DFT results

Within DFT (r2SCAN), Ga-doped AlN (P63mc, 2.78% of Al sites substituted, 1.3×10²¹ cm⁻³) (non-SOC calculation, ordered array of neutral impurities, host at its undoped r2SCAN lattice constants) (remark: not checked against measurements) is found to have a computed band gap of the pristine host of 4.882 eV and a computed E_LUMO − E_HOMO of the doped cell over the sampled k-points of 4.804 eV.
cubic ZnS (F-43m) doped with Ga on 6.25% of the Zn sites (1.6×10²¹ cm⁻³) (non-SOC calculation, ordered array of neutral impurities, host at its undoped r2SCAN lattice constants) was studied in DFT (r2SCAN) (remark: not checked against measurements), where its computed band gap of the pristine host equals 2.704 eV.
InAlP2:S (space group P-4m2) with S substituting 1.56% of P, [S_P] = 3.4×10²⁰ cm⁻³ (non-SOC calculation, ordered alloy host at its undoped r2SCAN lattice constants, periodic neutral impurity array) was studied in LAK on r2SCAN geometries (remark: not checked against measurements), where its computed band gap of the pristine host equals 2.322 eV.
Within TASK on r2SCAN geometries, Zn2SnO4 (P4122) with Zr at 3.12% of the Zn positions and a dopant density of 7.7×10^20 cm^-3 (neutral impurity under periodic boundary conditions, site surrounded by 6 O, site-symmetry group 2, cell held at the undoped r2SCAN lattice, without spin-orbit coupling) (remark: not checked against measurements) is found to have a computed band gap of the pristine host of 2.894 eV.
In2O3:I (Ia-3, 4.17% of O sites, [I] = 1.9×10²¹ cm⁻³) (non-SOC calculation, ordered array of neutral impurities, host at its undoped r2SCAN lattice constants) was studied in DFT (r2SCAN) (remark: not checked against measurements), where its computed band gap of the pristine host equals 1.647 eV.
hexagonal MoTe2 (2H, P63/mmc) with 6.25% Sb occupancy of the Te site (1.6×10²¹ Sb atoms/cm³) (layered crystal in bulk form, neutral dopant superlattice, r2SCAN+rVV10 cell parameters of the undoped host, SOC excluded) was studied in TASK on r2SCAN+rVV10 geometries (remark: not checked against measurements), where its computed band gap of the pristine host equals 1.085 eV.
β-Ga2O3 (C2/m) with V on 8.33% of the Ga sites (3.2×10²¹ cm⁻³) (periodic array of neutral dopants, site beside 6 O, at the undoped r2SCAN lattice, no spin-orbit coupling) was studied in HSE06 on r2SCAN geometries (remark: not checked against measurements), where its computed band gap of the pristine host equals 4.151 eV.
O-doped BAs (F-43m, 6.25% of As sites substituted, 2.3×10²¹ cm⁻³) (neutral dopant superlattice, r2SCAN cell parameters of the undoped host, mm2 (C2v) symmetry at the dopant, SOC excluded) was studied in HSE06 on r2SCAN geometries (remark: not checked against measurements), where its computed band gap of the pristine host equals 1.825 eV and its computed E_LUMO − E_HOMO of the doped cell over the sampled k-points equals 0.442 eV.